DFT results

## W2MoN3 (P-62c, #190), +2% biaxial strain in the (11-20) plane
PBEsol results
out-of-plane strain normal to (11-20): -1.349 %

## Ti3HfO8 (C2/m, #12), +3.6% shear strain between [001] and [010]
HSE06 results
calculated electronic band gap: 3.40 eV